Formula, Symmetry, Theory, Result
Nb₃₁TaMg₁₆O₉₆, No. 1, DFT-HSE06, theoretical energy gap including spin-orbit interaction 5.20 eV
BeZn₇Hg₈S₁₆, No. 1, r2SCANh, theoretical energy gap including spin-orbit interaction 1.44 eV; D_calc 6.06 g/cm3; energy relative to competing phases 63 meV per atom